Simulation summary

Within r2SCAN ΔSCF, Hf substituting for Zr paired with interstitial O (Hf_Zr–O_i) in m-ZrO2 (charge -2, atom: Zr with 8 O at 2.07 to 2.40 Å, 2.1 Å from the defect) (remark: such values missed their lab check, which had only other elements) is found to have a Zr 3d core-level shift (CLS) referenced to the ideal bulk crystal of -0.59 eV, an initial-state Zr 3d binding-energy shift with respect to the pristine crystal of -0.50 eV and a final-state relaxation contribution to the Zr 3d BE shift from the perfect-lattice value of -0.09 eV.